Computed values

Calculations on a titanium dopant on a molybdenum site in NbMoCN (space group P6̄m2) (sublattice concentration 1/8) with GGA-PBEsol yield a near-Fermi-level density of states (DOS, window half-width ≈ 0.4 eV) of 0.388 states/eV per atom.

Calculations on an indium dopant on a hafnium site in Hf₄Co₇Ge₆ (space group Im3̄m) (sublattice concentration 1/8) with HSE yield a near-Fermi-level density of states (DOS, window half-width ≈ 0.4 eV) of 0.405 states/eV per atom.

With GGA-PBEsol, we obtain for BaY2S3 (space group C2/m) a near-Fermi-level density of states (DOS, window half-width ≈ 0.4 eV) of 0.367 states/eV per atom.

With HSE, we obtain for Zr₂Ta₂AlC₃ (space group P3m1) a near-Fermi-level density of states (DOS, window half-width ≈ 0.4 eV) of 0.253 states/eV per atom.

Calculations on Ti3Rh6FeCo2 (space group C2/m) with r²SCAN (remark: not the ground state; doubtful: it relaxed to a cell whose proportions differ from the given one's by over 8%) yield a near-Fermi-level density of states (DOS, window half-width ≈ 0.4 eV) of 0.603 states/eV per atom, a spin polarisation in the vicinity of the Fermi level of -48.65 %, a GH of 83.76 GPa, a polycrystalline Young's modulus (Hill) of 222.3 GPa, a maximum zone-centre phonon frequency ω_max of the modelled cell of 282.9 1/cm and a maximum site-projected spin moment of 3.375 μB.

With r²SCAN+rVV10+SOC, we obtain for a lead dopant on a tin site in Pd₂AuSnSb (space group P3m1) (sublattice concentration 1/6) a near-Fermi-level density of states (DOS, window half-width ≈ 0.4 eV) of 0.378 states/eV per atom.

With r²SCAN, we obtain for Co substituting for Ni (next to 9 Ni and 3 Pd) in PdNi5 (space group P-62m) (1 in 30) a near-Fermi-level density of states (DOS, window half-width ≈ 0.4 eV) of 1.333 states/eV per atom, a spin polarisation in the vicinity of the Fermi level of -79.00 %, a total spin moment ms of the cell of 24.83 μB and a maximum site-projected spin moment of 2.129 μB.

Calculations on a neutral W-on-Mo antisite (site 1 of 2) in TaWMo2N4 (space group C2) (24-atom cell) with MS1 yield a near-Fermi-level density of states (DOS, window half-width ≈ 0.4 eV) of 0.492 states/eV per atom.

Calculations on a carbon dopant on a nitrogen site (site 4 of 4) in Ti₅VN₃ (space group Cmmm) (sublattice concentration 1/12) with GGA-PBEsol yield a near-Fermi-level density of states (DOS, window half-width ≈ 0.4 eV) of 0.538 states/eV per atom.

With GFN1-xTB (tight binding), we obtain for a silicon dopant on a sulfur site in 1T-niobium disulphide (x_Si = 2.78%) (remark: doubtful: the cells may differ in a second way, such as a distortion that only some of them made, so their differences needn't come from the stated change) a near-Fermi-level density of states (DOS, window half-width ≈ 0.4 eV) of 0.902 states/eV per atom.

Calculations on TaB (space group P21/m) with GGA-PBEsol yield a near-Fermi-level density of states (DOS, window half-width ≈ 0.4 eV) of 0.215 states/eV per atom.

Calculations on HfGa2-type TiAl₂ with AM05 yield a near-Fermi-level density of states (DOS, window half-width ≈ 0.4 eV) of 0.463 states/eV per atom.

Calculations on a neutral missing lanthanum atom (site 1 of 2) in La₆CO₅ (space group C2/m) (supercell of 36 atoms) with HSE yield a near-Fermi-level density of states (DOS, window half-width ≈ 0.4 eV) of 0.269 states/eV per atom.

With HSE03, we obtain for Pt₁₂NbAl₁₇ (space group P3̄1m) a near-Fermi-level density of states (DOS, window half-width ≈ 0.4 eV) of 0.211 states/eV per atom.

Calculations on a vanadium dopant on a niobium site in NbRh (space group P4/mmm) (sublattice concentration 1/16) with r²SCAN yield a near-Fermi-level density of states (DOS, window half-width ≈ 0.4 eV) of 0.815 states/eV per atom.

With r²SCAN, we obtain for Rh₂Sn₃Pb (space group Fmm2) a near-Fermi-level density of states (DOS, window half-width ≈ 0.4 eV) of 0.418 states/eV per atom and an E_mix (ref. RhSn₂ and RhPb₂, both I4/mcm) of 15.68 meV/atom.

Calculations on CoRh₃Cu₄Al₈ (space group Imm2) with LDA yield a near-Fermi-level density of states (DOS, window half-width ≈ 0.4 eV) of 0.130 states/eV per atom.

With r²SCAN, we obtain for Ba₃CaAu (space group R3̄m) a near-Fermi-level density of states (DOS, window half-width ≈ 0.4 eV) of 1.299 states/eV per atom.

With HSE, we obtain for ZrTa2Ru4Ga (space group C2/m) a near-Fermi-level density of states (DOS, window half-width ≈ 0.4 eV) of 0.450 states/eV per atom.

With PBEsol+D3(BJ), we obtain for Au₃CuSn₄ (space group P3̄m1) a near-Fermi-level density of states (DOS, window half-width ≈ 0.4 eV) of 0.362 states/eV per atom.

Calculations on a neutral copper antisite on the germanium site in Au₈CuGe₂ (space group C2/m) (supercell of 33 atoms) with WC yield a near-Fermi-level density of states (DOS, window half-width ≈ 0.4 eV) of 0.292 states/eV per atom.

With HSE, we obtain for a zinc dopant on an aluminum site in Hf₂Cr₃Al (space group R3̄m) (sublattice concentration 1/4) a near-Fermi-level density of states (DOS, window half-width ≈ 0.4 eV) of 0.733 states/eV per atom.

With LDA, we obtain for a tin dopant on an aluminum site in Ni₄Cu₃Al (space group Pmm2) (sublattice concentration 1/4) a near-Fermi-level density of states (DOS, window half-width ≈ 0.4 eV) of 0.828 states/eV per atom.

With GGA-PBEsol, we obtain for a titanium dopant on a lutetium site in LuFe₂ (space group P6₃/mmc) (x_Ti = 8.33%) (remark: doubtful) a near-Fermi-level density of states (DOS, window half-width ≈ 0.4 eV) of 1.000 states/eV per atom, a spin polarisation in the vicinity of the Fermi level of -0.90 %, a total spin moment ms of the cell of 31.62 μB and a maximum site-projected spin moment of 1.668 μB.

Calculations on a palladium dopant on an iridium site in LiSr₃IrO₆ (space group R3̄c) (sublattice concentration 1/4) with GGA-PBEsol yield a near-Fermi-level density of states (DOS, window half-width ≈ 0.4 eV) of 0.294 states/eV per atom, a spin polarisation in the vicinity of the Fermi level of -50.13 %, a total spin moment ms of the cell of 6.999 μB and a maximum site-projected spin moment of 1.045 μB.

With LDA, we obtain for an aluminum dopant on a gallium site in Ti₃Zn₂Ga (space group C2/m) (sublattice concentration 1/6) a near-Fermi-level density of states (DOS, window half-width ≈ 0.4 eV) of 0.913 states/eV per atom.

With r²SCAN, we obtain for a neutral missing germanium atom (site 7 of 11) in Sn₃Ge₁₁ (space group R3m) (supercell of 42 atoms) a near-Fermi-level density of states (DOS, window half-width ≈ 0.4 eV) of 0.171 states/eV per atom.

With GGA-PBEsol, we obtain for Fe substituting for Cu in Au3Cu2 (space group I4/mmm) (1 in 10) a near-Fermi-level density of states (DOS, window half-width ≈ 0.4 eV) of 0.399 states/eV per atom, a spin polarisation in the vicinity of the Fermi level of -31.67 %, a total spin moment ms of the cell of 3.052 μB and a maximum site-projected spin moment of 3.010 μB.

Calculations on Nb substituting for Hf in ScHfZr6 (space group Amm2) (1 in 4) with v2-sregTM yield a near-Fermi-level density of states (DOS, window half-width ≈ 0.4 eV) of 1.002 states/eV per atom.

With vdW-DF3-opt1, we obtain for a rhodium dopant on an iridium site in IrPt₃ (space group Pm3̄m) (sublattice concentration 1/8) a near-Fermi-level density of states (DOS, window half-width ≈ 0.4 eV) of 1.442 states/eV per atom.

Calculations on Mn substituting for Ti (next to 6 Pt, 4 Ti and 2 Zn) in Ti3Pt2Zn (space group Pmma) (1 in 12) with r²SCAN (remark: doubtful) yield a near-Fermi-level density of states (DOS, window half-width ≈ 0.4 eV) of 0.657 states/eV per atom, a spin polarisation in the vicinity of the Fermi level of 10.21 %, a total spin moment ms of the cell of 9.401 μB and a maximum site-projected spin moment of 3.921 μB.

Calculations on a neutral Ba interstitial in BaZnIn6 (space group P4/mmm) (32-atom cell) with GGA-PBEsol yield a near-Fermi-level density of states (DOS, window half-width ≈ 0.4 eV) of 0.345 states/eV per atom.